DFT results

formula, system, method, remark, ground-state IAO charge of C [e]
HfO2/SiO2 on strained Si0.75Ge0.25(001) lattice-matched in plane to Si, "added C atom (bonded to 3 H at 1.08 to 1.09 Å and 1 Si at 1.86 Å; 0.3 Å into the amorphous SiO2 from the Si0.75Ge0.25/SiO2 interface at the channel's upper face) at a Si dangling bond (backed by one Ge, one O and one Si) with added CH3 (charge 0; 0.2 Å into the amorphous SiO2 from the Si0.75Ge0.25/SiO2 interface at the channel's upper face) in a stack", DFT-HSE06, one small model of the interface; the alloy is an ordered stand-in, -0.77